When beta-Ge3N4 (#176) (wavelength: 589) is calculated with HSE06 with independent particles, at 589 nm, the index of refraction at λ = 589 nm (HSE06, if hν is below the direct bandgap) is 2.09 and the Δn at 589 nm (HSE06 bands, for hν < direct Eg) is 0.029.
We ran HSE06 with independent particles, at 589 nm on (C5H6N5)2Cl2·H2O (P2/c) (wavelength: 589) and found that its index of refraction at λ = 589 nm (HSE06, if hν is below the direct bandgap) is 1.78 and its Δn at 589 nm (HSE06 bands, for hν < direct Eg) is 0.287.
We ran HSE06 with independent particles, at 589 nm on CuPN2 (#122) (wavelength: 589) and found that its index of refraction at λ = 589 nm (HSE06, if hν is below the direct bandgap) is 2.30 and its Δn at 589 nm (HSE06 bands, for hν < direct Eg) is 0.015.
When TaCsSBr4 (#5) (wavelength: 589) is calculated with HSE06 with independent particles, at 589 nm, the index of refraction at λ = 589 nm (HSE06, if hν is below the direct bandgap) is 2.06 and the Δn at 589 nm (HSE06 bands, for hν < direct Eg) is 0.086.
We ran HSE06 with independent particles, at 589 nm on orthorhombic CaTiO3 (Pnma) (wavelength: 589) and found that its index of refraction at λ = 589 nm (HSE06, if hν is below the direct bandgap) is 2.22 and its Δn at 589 nm (HSE06 bands, for hν < direct Eg) is 0.004.